{"compound": "Lu3InZr2F20", "space_group": "P1", "method": "r²SCAN", "mean atomic volume [A^3/atom]": 17.4}
{"compound": "NiRuBeSi", "space_group": "F-43m", "method": "r²SCAN", "net spin moment [μB per atom]": 0.00}
{"compound": "orthorhombic GeS", "space_group": "Pnma", "method": "DD-r2SCANH with spin-orbit coupling", "DD-r²SCANH Eg(min. direct) − Eg(fundamental) [eV]": 0.00}
{"compound": "TaCo", "space_group": "Pmma", "method": "PBE", "mean atomic volume [A^3/atom]": 14.3}